r2SCAN meta-GGA gives rhombohedral Ag1 Y3 Zn8 (space group R3m) a volume of 18.0 Å3/atom.
r2SCAN meta-GGA predicts that orthorhombic Nd2 S5 Sn1 (space group Pbam) has a hole effective mass along a of 0.62 m_0, a hole mass parallel to the c-axis of 0.94 m_0 and a hole effective mass along [010] of 1.6 m_0.
r2SCAN meta-GGA predicts that trigonal C1 Ge6 Ta10 (space group P-31m) has a C 2p electron count per atom (filled states) of 3.3 and an occupied C 2p band centre relative to E_F of -5.00 eV.
r2SCAN+rVV10 predicts that rhombohedral Fr4 Hg1 Sb2 (space group R-3m) has an E(VB) − E(VB−1) of 0.31 eV.
HSE06 hybrid DFT predicts that monoclinic TiCl4 (tetrachlorotitanium) (space group P2_1/c) has a theoretical electronic band gap of 4.63 eV.
HSE06 hybrid DFT predicts that monoclinic Sr2GdTaO6 (strontium gadolinium tantalate) (space group C2/m) has a theoretical electronic band gap of 5.11 eV.
r2SCAN meta-GGA gives hexagonal Al3 La3 Ru1 Sn2 (space group P-62m) a wavelength of the dip in R(λ) of 720 nm and a dip reflectivity R_dip of 46 %.
r2SCAN meta-GGA predicts that tetragonal Be12 Pd1 (space group I4/mmm) has a CIE L* of 72, an a* of 7, a b* (CIELAB color) of -4 and a CIELAB chroma C* of 8.
r2SCAN meta-GGA gives monoclinic Co5 Ge3 (space group C2/c) a Co 3d electron count per atom (filled states) of 7.9, an occupied Co 3d band centre relative to E_F of -2.24 eV, a Ge 4s electron count per atom (filled states) of 1.5, an occupied Ge 4s band centre relative to E_F of -9.65 eV, a Ge 4p electron count per atom (filled states) of 3.0 and an occupied Ge 4p band centre relative to E_F of -4.39 eV.
r2SCAN meta-GGA gives tetragonal Au1 Cs1 Na1 (space group I4/mmm) a visible light transmission (VLT) through a 10 nm film of 81 %, a spectral extent of optical hyperbolicity of 0.14 eV and an avg. Im ε_inter for λ from 800 to 2500 nm of 18.
r2SCAN meta-GGA predicts that Sr2Zn2Si3 (space group Cmcm) has a ħω_p of 2.35 eV, a root-mean-square Fermi velocity of 4.48 ×10⁵ m/s, a ρλ of 46.3 ×10⁻¹⁶ Ω m², a ħω_p,min of 1.35 eV, a maximum plasma frequency of 3.36 eV and a ρλ product along the best axis of 25.9 ×10⁻¹⁶ Ω m².
r2SCAN+U predicts that rhombohedral Ag4 Mn3 O8 (space group R32) has a magnetization of 0.59 T.
r2SCAN+rVV10 predicts that Y4GaTe2S (space group P2/m) has a bulk resistivity times mean free path along the axis where the product is largest of 34.7 ×10⁻¹⁶ Ω m².
r2SCAN meta-GGA predicts that Y2Cu2O5 (space group C2/m) has a stiffness matrix element C44 of 133 GPa, a stiffness matrix element C55 of 47.4 GPa, a stiffness matrix element C66 of 32.3 GPa, a stiffness matrix element C15 of 3.3 GPa, a stiffness matrix element C25 of 21.9 GPa and a stiffness matrix element C35 of 38.2 GPa.
r2SCAN+U shifted to the HSE06 gap predicts that BiMnO4 (space group I41/a) has an ordinary index n_o at 589 nm (E ⊥ c) of 3.35 and a refractive index n_c at 589 nm of 2.86.
r2SCAN+rVV10 gives rhombohedral Cs3 I8 Mg1 Na3 (space group R-3m) an average QTAIM charge of Cs of 0.81 e, an average QTAIM charge of Na of 0.87 e, an average QTAIM charge of Mg of 1.68 e and an average QTAIM charge of I of -0.84 e.
r2SCAN+rVV10 predicts that monoclinic Br2 Cd1 I2 In2 (space group C2/m) has a volume of 35.0 Å3/atom.
r2SCAN meta-GGA predicts that orthorhombic In2 Ir2 Mg1 Rh1 Y3 (space group Amm2) has an optical absorption per unit volume of a small spherical particle in water between 400 and 700 nm of 16 μm²/μm³ and an optical absorption per unit volume of a small spherical particle in water between 700 and 1350 nm of 5.4 μm²/μm³.
r2SCAN+U predicts that orthorhombic Cs1 F3 Mn1 O3 P1 (space group C222_1) has a max. atomic-sphere spin moment m_s of 3.25 μ_B, an avg. spin splitting (VBM − 1 eV to VBM) of 0.003 eV, an avg. spin splitting (CBM to CBM + 1 eV) of 0.003 eV and a total energy of the lowest non-AM ordering minus that of the lowest AM ordering of 1.0 meV per magnetic atom.
r2SCAN meta-GGA predicts that tetragonal Cu2 In1 Mn1 Se4 (space group I-42m) has a logarithmic derivative of the magnetic moment with respect to volume of 0.50 and a bulk modulus (K) of 61.2 GPa.
r2SCAN meta-GGA gives Ti5Co4Ni (space group P4/mmm) a logarithmic derivative of the magnetic moment with respect to volume of 2.01 and a bulk modulus (K) of 162 GPa.
r2SCAN meta-GGA predicts that cubic Mn2 Pd1 S4 (space group Fd-3m) has a Mn 3d electron count per atom (filled states) of 5.3, an occupied Mn 3d band centre relative to E_F of -3.79 eV, a Pd 4d electron count per atom (filled states) of 9.0, an occupied Pd 4d band centre relative to E_F of -2.92 eV, a S 3p electron count per atom (filled states) of 4.6 and an occupied S 3p band centre relative to E_F of -4.16 eV.
r2SCAN meta-GGA predicts that monoclinic Pd1 Sr4 Zn1 (space group C2/c) has a magnetization of 0.022 T and a spin polarization at the Fermi level of 6 %.
r2SCAN+rVV10 gives orthorhombic La1 Se3 (space group Cmcm) a real relative permittivity (n² − k²) at 633 nm of -5.3 and an ε_2 at 633 nm of 1.8.